Computed values

β-Ga2O3 (C2/m), N-Li pair (N_O–Li_i), charge +1, spin 1/2, on the O site with 3 Ga at a mean 1.87 Å, about C1 symmetry, nucleus: Ga with 5 O at 1.94 to 2.13 Å and 1 N at 1.95 Å, 1.95 Å from the atom with the most spin by DD-PBE0 on HSE06 geometries -> quadrupole coupling eQVzz/h of ⁶⁹Ga -27.8 MHz, net spin on the atom (in its Voronoi cell) -0.004 electrons
wurtzite GaN, Cd-In pair (Cd_Ga–In_Ga), charge 0, spin 1/2, about Cs symmetry, nucleus: Ga with 4 N at 1.89 to 1.95 Å, 3.91 Å from the atom with the most spin, mean of 2 alike by DD-PBE0 on HSE06 geometries -> quadrupole coupling eQVzz/h of ⁶⁹Ga -8.82 MHz, net spin on the atom (in its Voronoi cell) -0.002 electrons
bixbyite In2O3 (Ia-3), Ga-Mo pair (Ga_In–Mo_In), charge +2, spin 1/2, on the In site with 6 O at a mean 2.19 Å and the In site with 6 O at a mean 2.19 Å, about C1 symmetry, nucleus: Ga with 5 O at 1.89 to 2.10 Å, part of the defect, 3.51 Å from the atom with the most spin by HSE -> quadrupole coupling eQVzz/h of ⁶⁹Ga 6.94 MHz, field-gradient asymmetry η 0.51, net spin on the atom (in its Voronoi cell) 0.001 electrons, net s spin on the atom (in its PAW sphere) 0.001 electrons
4H-CSi, Si-site Ga paired with Si-site vanadium, 4H polytype, charge -1, spin 1/2, on the hexagonal site of Si and the quasi-cubic site of Si, about Cs symmetry, nucleus: Ga with 4 C at 1.99 to 2.02 Å, part of the defect, 3.08 Å from the atom with the most spin by DD-PBE0 on HSE06 geometries -> quadrupole coupling eQVzz/h of ⁶⁹Ga 12.3 MHz, net spin on the atom (in its Voronoi cell) -0.003 electrons